Calculated properties

formula; system; method; remark; total energy relative to the ferroelectric orthorhombic (Pca2_1) film [meV per formula unit]
antipolar HfO2, orthorhombic, SG 61 (Pbca); polar-phase (011) in-plane lattice, ε_∥ = +2%, this phase in its lowest-energy epitaxial orientation; r2SCAN+rVV10; not checked against measurements; -7.0